DFT results

formula & symmetry & method & remark & E$_{mix}$ (ref. Ni$_{4}$GeSi$_{3}$ and Ni$_{4}$SnSi$_{3}$, both Pmm2) [meV per atom] \\
\hline
Ni8SnGeSi6 & Amm2 & LDA & doubtful: it includes the strain energy of another functional's geometry & 4.376 \\